{"compound": "In-Ga-O in the amorphous phase (In:Ga at. ratio 1:1)", "system": "O atom (bonded to 2 In and 1 Ga; 2.54 Å from the defect) at an O vacancy (charge +2; the missing O was bonded to 3 In; nearest metals In at 1.9 Å, In at 2.3 Å, In at 2.4 Å, In at 3.1 Å and Ga at 3.2 Å)", "method": "DFT-r2SCAN", "remark": "not checked against measurements; a learned potential made the glass; without the cell's charged background, about 0.2 eV higher per unit of positive charge; with the core hole its sign may differ", "initial-state O 1s binding-energy shift (relative to its element's mean in the defect-free film) [eV]": -0.21, "initial-state O 1s binding-energy shift (relative to the same atom without the defect) [eV]": 0.28}
{"compound": "cleavage of the Si–O bond in the Hf silicate model cluster Si(OH)3-OHf(OH)3 by aqueous HF in the presence of H3O⁺", "system": "microsolvated by 3 additional H2O, c(preassociated etchant) = 1 mol/L, associative path", "method": "r²SCAN-D4/SMD//B3LYP-D4", "remark": "this method missed its lab check; the change with temperature is unreliable; the metal has fewer neighbors than in many solids, so may react far more easily than its film; the metal may hold too few waters; forms with a further bridge, which can be much lower, were left out", "log10 of the Eyring rate per bond in s⁻¹ (80 °C, 1 mol/L of preassociated etchant)": 4.4}
{"compound": "atomic N adsorbed on bare NiSi(010), in the setting Pnma, whose b is the shortest axis", "system": "0.89 adsorbates per nm²", "method": "rev-vdW-DF2", "remark": "not checked against measurements; the thin slab distorts; the surface is metastable, as it has a lower form", "adsorption energy (negative if bound) [eV]": -6.22, "adsorption energy (against half a free N2 molecule) [eV]": -1.06}
{"compound": "Fe impurity at the Sigma 3 (111) symmetric tilt boundary about [1-10] in bcc Mo", "system": "Γ = 1/0.69 atoms/nm²", "method": "DFT-PBEsol", "remark": "only its sign in r2SCAN was checked against measurements", "Rice-Wang change in the work of separation per solute atom (negative if embrittling) (solute at its most stable site on either fracture surface) [eV]": 0.59}
{"compound": "HfO2 (polar orthorhombic, No. 29) doped with Al and Ta on 6.25% and 6.25% of the cation sites respectively", "system": "no applied stress, Hf28Al2Ta2O64 quasirandom supercell (one configuration), homogeneous reversal via polar-spacer layer interchange", "method": "DFT-PBEsol", "remark": "not checked against measurements", "switching barrier [meV per formula unit]": 51.7, "energy of the reversed state relative to the start, with the dopants left in place [meV per formula unit]": 8.9, "spontaneous polarization (half the charge switched along c) [μC/cm²]": 49.8}
{"compound": "gaseous B(vinyl)Cl2", "system": "name: dichloro(vinyl)borane", "method": "ωB97X-D3(BJ)", "B-C distance (center to ligand) [Å]": 1.543, "B-Cl distance (center to ligand) [Å]": 1.752, "smallest C-B-Cl angle [degrees]": 120, "largest C-B-Cl angle [degrees]": 122, "Cl-B-Cl angle [degrees]": 118}
{"compound": "alpha-Al2O3", "space_group": "R-3c", "system": "Fe interstitial, charge +1, spin 3/2, about Ci symmetry, nucleus: Al with 6 O at 1.84 to 2.03 Å and 1 Fe at 2.19 Å, 2.19 Å from the atom with the most spin, mean of 2 alike", "method": "PBEsol on HSE06 geometries", "quadrupole coupling eQVzz/h of ²⁷Al [MHz]": -7.04, "net spin on the atom (in its Voronoi cell) [electrons]": -0.016}
{"compound": "bare TiN film surface, (100) orientation", "system": "reaction Si2Cl6 → SiCl3* + SiCl3* (dissociative adsorption; SiCl3 = trichlorosilyl), 1.16 nm² simulation cell", "method": "r²SCAN+rVV10", "zero-point correction to the activation barrier (from the adsorbed state) [eV]": -0.02, "zero-point correction to the transition-state energy (relative to the separated reactants) [eV]": -0.06, "zero-point correction to the adsorption energy before reaction [eV]": -0.05, "zero-point correction to the reaction energy (from the separated reactants to the product) [eV]": -0.03}
{"compound": "BH3(ads) → BH2(ads) + H(ads) on the Rh(211) surface", "method": "optB88-vdW//rev-vdW-DF2", "remark": "the same calculation in rev-vdW-DF2 missed its lab check", "activation barrier from the adsorbed reactant [eV]": 0.18, "energy of the transition state relative to the gas-phase reactant [eV]": -2.33}
{"compound": "gas-phase EI fragmentation InH2 + e⁻ → [InH]⁺ + H + 2e⁻", "method": "CCSD(T)//ωB97X-D3(BJ)", "remark": "not checked against measurements", "thermochemical threshold energy at 0 K [eV]": 9.40}
{"compound": "gas-phase reaction SeH(OH) → Se + H2O", "method": "transition-state theory on CCSD(T)//PBE0-D3(BJ)", "remark": "not checked against measurements; the products need a change of spin", "log10 of the high-pressure rate constant in s⁻¹ (200 °C)": -6.2, "log10 of the high-pressure rate constant in s⁻¹ (300 °C)": -2.8, "log10 of the high-pressure rate constant in s⁻¹ (400 °C)": -0.4}
{"compound": "parallel-plate capacitor of wurtzite-type Al0.67Sc0.33N(0001) with both Mo(110) plates grounded", "system": "8 cation planes thick, ordered alloy with zigzag chains of the rarer cation, bcc Mo strained to fit the film, abrupt single-domain model, with 2/3 N added for each outermost cation at its top interface, polarized away from the top interface, planes counted from the interface that the polarization points away from", "method": "r²SCAN+rVV10", "remark": "not checked against measurements; an electrode reconstructed", "out-of-plane polar cation-anion offset in cation plane 7 [Å]": 0.49, "out-of-plane polar cation-anion offset in cation plane 8 [Å]": 0.52}